compound & space group & case & theory & remark & result \\
\hline
isolated Ge⁰–Cd⁰ atom pair & - & lowest electronic state found, head-on collision, by centre-of-mass energy & scalar-relativistic CCSD(T) & not checked against measurements; a point of its curve is missing & distance of closest approach at 1 eV 2.050 Å \\
SiH2I adsorbed on Si-terminated PtSi(011) (axes b < a < c) precovered with 6.3 Cl per nm² & - & 1.58 nm² cell & rev-vdW-DF2 & - & net adsorbate charge (Bader partitioning of the electron density) 0.33 e; work function change upon adsorption, ΔΦ 0.01 eV; largest harmonic frequency of the adsorbed species 2199 cm⁻¹ \\
amorphous 1:2:1 indium-gallium-zinc oxide & - & In atom (neighbours O at 2.04, 2.13, 2.25 and 2.40 Å; H at 1.78 Å; nearest metal Ga at 3.05 Å; 1.78 Å from the defect) at interstitial H (charge -1; as H on metal; nearest metals In at 1.8 Å, In at 2.6 Å, In at 3.2 Å, In at 3.4 Å and Ga at 3.4 Å) & r2SCAN & such values missed their lab check, which had only other elements; a learned potential made the glass; usually not the lowest form at this charge & QCC C_Q for In-115 -323 MHz; EFG asymmetry parameter η 0.49 \\
InGaZnO$_4$ & P2/m & $\mathrm{O_{i}}$-$\mathrm{O_{i}}$ pair, Ga and Zn ordered in rows, charge -2, C1 symmetry, local vibrational mode: the 2nd highest of 2 & r2SCAN & its lab check passed, but had no case like this; the structure may be metastable in r2SCAN; may depend on the cell's size and k-points & ω$_{harm}$ 830 cm⁻¹; harmonic frequency with ¹⁸O replacing ¹⁶O at both O sites of the defect 797 cm⁻¹ \\
amorphous indium-zinc oxide (1:1 In:Zn) & - & In atom (bonded to 5 O; to 4 O without the defect; 3.97 Å from the defect) at an O vacancy holding one H (charge +1; as H on metal; the missing O was bonded to 2 In and 1 Zn; nearest metals In at 2.0 Å, Zn at 2.1 Å, In at 2.2 Å, In at 3.1 Å and Zn at 3.7 Å) & r2SCAN & not checked against measurements; a learned potential made the glass; without the cell's charged background, about 0.2 eV higher per unit of positive charge; with the core hole its sign may differ & ΔE$_B$(In 1s, initial state) with respect to the pristine-film In average 0.32 eV; ΔE$_B$(In 1s, initial state) with respect to the same site in the defect-free cell -0.01 eV \\
near-interfacial V_O in model 2 of an amorphous SiO$_2$/InGaZnO$_4$ bilayer, both layers amorphous & - & 0.4 Å into the amorphous SiO2 from interface 1, at a site bonded to 2 In + 1 Si & HSE06 & one site in one model & integrated spin density in charge state +1 1 μ_B; shortest Si-In distance across the vacancy in charge state +1 3.15 Å; largest Hirshfeld atomic magnetic moment, on Si, in charge state +1 0.40 μ_B \\
diamond cubic Si & Fd$\bar{3}$m & $\mathrm{Co_{i}}$-$\mathrm{Al_{Si}}$ pair, charge 0, C3v symmetry, atom: the defect's Al, with 4 Si and 1 Co as neighbours & HSE06 at r2SCAN's lattice & further local modes may be missing & local-mode wavenumber in the Einstein approximation (stiffest direction, all other atoms clamped, 64-site cell) 425 cm⁻¹ \\
anatase TiO2 with 1 Bi for Ti and 1 interstitial H in 8 formula units & - & lowest arrangement found, stress-free, space group P1, the ideal anatase cell's axes a ≤ b & LDA & not checked against measurements; includes local shifts around the defects & avg. Ti polar shift ∥ a 0.037 Å; b component of the average Ti polar displacement 0.027 Å; average polar displacement of Ti along c 0.057 Å \\
CF$_3$ on the TiN(111) surface passivated by a complete layer of NH where the next N layer would be & - & coverage 1.08 per nm², intact & rev-vdW-DF2 & not checked against measurements; an idealized termination; a bond of the surface opens & binding energy to the surface (negative if bound) -2.45 eV \\
surface reaction Al(N(CH$_3$)$_2$)3(ads) + CoCl$_2$(ads) → Al(N(CH$_3$)$_2$)3Cl(ads) + CoCl(ads) on Al/Co-terminated CoAl(110) & - & - & harmonic transition-state theory on r2SCAN+rVV10//rev-vdW-DF2 & the same calculation in rev-vdW-DF2 missed its lab check on barriers; the energy of spin polarization is rev-vdW-DF2's; may be too high, as its change with spin is borrowed; the barrier may be far too high, as the path may not begin at the reactant's lowest pose; the slab's lower magnetic state isn't used & base-10 logarithm of the per-site forward rate constant in s⁻¹ at 200 °C and unit coverages -1.4; base-10 logarithm of the per-site forward rate constant in s⁻¹ at 300 °C and unit coverages 1.0; base-10 logarithm of the per-site forward rate constant in s⁻¹ at 400 °C and unit coverages 2.7 \\
reaction Ru(cymene)(chd)(g) + 16 (CH3)2NNH2(g) → Ru(s) + 16 CH3NCH2(g) + 16 HCN(g) + 27 H2(g) & - & chd: 1,3-cyclohexadiene, cymene: p-cymene & optB88-vdW//rev-vdW-DF2 & this method missed its lab check, putting depositions too far uphill & reaction energy (electronic) 28.46 eV; thermodynamic driving force as ΔG of reaction at 200 °C, each gas at 1 bar -8.76 eV; thermodynamic driving force as ΔG of reaction at 300 °C, each gas at 1 bar -14.87 eV; thermodynamic driving force as ΔG of reaction at 400 °C, each gas at 1 bar -21.07 eV \\
O on Sb's site in free-standing monolayer antimonene (buckled honeycomb) & - & - & HSE06 & a charge is only barely stable & charge state with the lowest formation energy at midgap E$_F$ 0.00 e; upper end of the range of stable charges 1 e; smallest stable q (signed) -1 e \\
SiF2 adsorbed on bare monoclinic HfO2(-111) & - & coverage 0.76 per nm², intact & r2SCAN+rVV10 & a bond of the surface opens & deformation energy of the surface 7.06 eV; ΔE$_{def}$ of the adsorbate 0.04 eV; interaction energy of the deformed adsorbate and surface -7.54 eV; E$_{ads}$,nl (nonlocal dispersion part of the adsorption energy) -0.27 eV; ΔZPE_ads 0.12 eV; highest adsorbate harmonic frequency 1004 cm⁻¹ \\
α-quartz SiO$_2$ & P3$_2$21 & point defect $\mathrm{Ag_{i}}$, net spin 0 μB at charge +1 and 1 μB at charge 0 & HISS & one charge is never the lowest (negative U); one vibration describes it poorly; such values missed their lab check & S (q = +1, from the q = 0 geometry) 160; accepting-mode phonon energy ħΩ for charge state +1, along the +1/0 configuration coordinate 14 meV; S (q = 0, from the q = +1 geometry) 79; accepting-mode phonon energy ħΩ for charge state 0, along the +1/0 configuration coordinate 13 meV; emission linewidth at 0 K for hole capture by the 0 charge state 0.59 eV \\
surface reaction SiI$_2$N(C(CH$_3$)(NCH$_3$))(CH$_3$)(ads) → Me-amd(ads) + SiI$_2$(ads) on NiSi$_2$(111) (Si termination) & - & Me-amd: N,N'-dimethylacetamidinate & harmonic transition-state theory on optB88-vdW//rev-vdW-DF2 & the same calculation in rev-vdW-DF2 missed its lab check on barriers; a reactant or product has no intact minimum & log10 of the forward rate constant in s⁻¹ at 200 °C 6.3; log10 of the forward rate constant in s⁻¹ at 300 °C 7.5; log10 of the forward rate constant in s⁻¹ at 400 °C 8.3 \\
amorphous Si3N4 with 4.3 NH2 and 4.3 NH per nm² & - & reaction N-H* + SiMe3(NMe2) → N-SiMe3* + HNMe2 (first ligand exchange), 1.16 nm² cell & ωB97M-V//r2SCAN+rVV10 & not checked against measurements; one patch of a glass that a learned potential made & reactant adsorption energy (negative if bound) -0.74 eV; reaction energy ΔE, separated reactants → separated products, at the most favorable site found -0.63 eV \\